Simulation summary

hybrid DFT (HSE06) gives C in an interstitial position in amorphous La40O60 (at.%) (site-to-site average) (remark: this method missed its lab check; a learned potential made the glass) an ε_vert(+3→+4) − E_VBM of 1.40 eV, a vertical charge transition level below the CBM, charge +3 to +4 of 3.37 eV, an ε_vert(+1→+2) − E_VBM of 2.34 eV, a vertical charge transition level below the CBM, charge +1 to +2 of 2.45 eV, an ε_vert(+1→0) − E_VBM of 4.82 eV and a vertical charge transition level below the CBM, charge +1 to 0 of -0.05 eV. hybrid DFT (HSE06) predicts that C in an interstitial position in amorphous Al28.57Mg14.29O57.14 (at.%) (site-to-site average) (remark: this method missed its lab check; a learned potential made the glass) has an ε_vert(0→+1) − E_VBM of 0.75 eV, a vertical charge transition level below the CBM, charge 0 to +1 of 4.43 eV, an ε_vert(-1→0) − E_VBM of 1.64 eV, a vertical charge transition level below the CBM, charge -1 to 0 of 3.53 eV, an ε_vert(-2→-1) − E_VBM of 2.50 eV and a vertical charge transition level below the CBM, charge -2 to -1 of 2.67 eV.